Calculated properties

[transition-state theory on r2SCAN+rVV10 (no better than guessing on published processes)] bare Mo(110) against amorphous Si3N4 having 4.3 NH2 and 4.3 NH sites per nm², initial uptake of MoO2Br2 after the inhibitor acetylacetone (enol) (100 Pa; a layer with a one-molecule gap in each cell wherever it stays), precursor gas at 10 Pa (remark: this method missed its lab check on sticking probabilities; first steps on ideal surfaces, not a film's selectivity; one patch of a glass that a learned potential made; the slab has a lower form; this approach missed its lab check on selectivity; uptake on Mo(110) may be too high): log10 of the relative uptake rate on Mo(110) versus Si3N4 at 250 °C = 0.0, log10 of the relative uptake rate on Mo(110) versus Si3N4 at 400 °C = 0.0, log10 of the relative uptake rate on Mo(110) versus Si3N4 at 550 °C = 5.2